Formula & Symmetry & Method & N(E$_F$) including spin-orbit coupling [per eV per atom] \\
\hline
BaZnSb2 & I4/mmm & r²SCAN+rVV10 & 0.16 \\